Si(001)-(2×1) with no spectator adsorbates around the reaction site, reaction SiH2CH3* → SiH2* + CH3* (decomposition of an adsorbed fragment; the group's CH3 moves to a surface Si atom that is bonded to its site, and its Si atom bonds to a surface Si atom that is bonded to its site) at neighbouring atoms of two dimers in one row (Si-SiH2CH3 and Si-H), 2.36 nm² cell; transition-state theory on r2SCAN+rVV10 (remark: this method missed its lab check on barriers; a bare dimer is flat rather than buckled in some state); log10 of the rate constant of crossing the barrier in s⁻¹ (400 °C) 3.2; log10 of the rate constant of crossing the barrier in s⁻¹ (600 °C) 5.2; log10 of the rate constant of crossing the barrier in s⁻¹ (800 °C) 6.4; log10 of the rate constant of crossing the barrier in s⁻¹ (1000 °C) 7.2
chlorine-passivated silicon (001) 2×1 surface at +3.0% strain parallel to the surface, reaction Ge (second layer) + Si (top layer) → Ge (top layer) + Si (second layer) (direct exchange between the top two layers; the two bonded atoms swap places directly, with no adatom or vacancy to help), 2.51 nm² cell; transition-state theory on rev-vdW-DF2//r2SCAN+rVV10 (remark: not checked against measurements); log10 of the rate constant of crossing the barrier in s⁻¹ (400 °C) -10.5; log10 of the rate constant of crossing the barrier in s⁻¹ (600 °C) -5.0; log10 of the rate constant of crossing the barrier in s⁻¹ (800 °C) -1.5; log10 of the rate constant of crossing the barrier in s⁻¹ (1000 °C) 0.8